Calculated properties

According to r2SCAN+rVV10, the etch step (*Si)SiCl3 + HCl(g) → *SiH + SiCl4(g) (HCl breaking the last Si-Si back bond; once the site has reacted with 2 HCl) on Si0.5Ge0.5(100)-(2×1), with one Cl on each dimer atom (at the Si that starts bonded to Cl at 2.04, Cl at 2.04, Cl at 2.04 and Si at 2.38 Å, whose 2.38 Å bond breaks, 1.22 nm² cell) (remark: includes the strain of a crowded layer; its k-points omit Γ, so the gap may be too wide; one random arrangement of the alloy) has an E_HOMO (slab, before reaction, vs. vacuum) of -6.26 eV and a pre-reaction lowest unoccupied energy level of the slab with respect to vacuum of -4.59 eV.
At the r2SCAN+rVV10 level, the etch step (*O)Si(OH)3 + H2O(g) → *OH + Si(OH)4(g) (H2O breaking the last Si-O back bond, with a neighbouring group of the surface as the proton's relay; once the site has reacted with 2 H2O) on α-quartz SiO2(10-10) with 7.6 vicinal silanols per nm² (cell area 1.31 nm²) shows an E_HOMO (slab, before reaction, vs. vacuum) of -8.03 eV, a pre-reaction lowest unoccupied energy level of the slab with respect to vacuum of -1.66 eV and a μ⊥(TS) − μ⊥(initial surface) per cell, positive toward the vacuum of -0.37 e Å.
At the r2SCAN+rVV10 level, the etch step (*N)SiF3 + CF4(g) → *N(CF3) + SiF4(g) (CF4 breaking the last Si-N back bond; once the site has reacted with 2 HF) on amorphous Si3N4 with 4.3 F and 4.3 NH per nm² (at the Si that starts bonded to F at 1.57, F at 1.58, F at 1.58 and N at 1.67 Å, whose 1.67 Å bond breaks, 1.16 nm² cell) (remark: its edge-sharing tetrahedra may be unusually reactive; one patch of a glass that a learned potential made; one site of one small amorphous model; the surface is metastable, as it has a lower form) shows a highest occupied energy level of the slab relative to vacuum after the reaction step and removal of any gaseous product of -6.36 eV, an E_LUMO − E_vac of the slab (after the step, any gaseous product desorbed) of -2.09 eV and a Δμ per cell along the outward normal (final minus initial surface, any gaseous product removed) of -0.10 e Å.
At the r2SCAN+rVV10 level, the reaction B(CH3)3(g) → B(CH3)2* + CH3* (dissociative adsorption) at the two atoms of one dimer (bare Si and bare Si) on otherwise passivated Si(001)-(2×1):Cl surface (cell area 2.36 nm²) (remark: its k-points omit Γ, so the gap may be too wide) shows a pre-reaction HOMO level of the slab relative to E_vac of -6.06 eV and a lowest unoccupied energy level of the starting slab with respect to vacuum of -4.90 eV.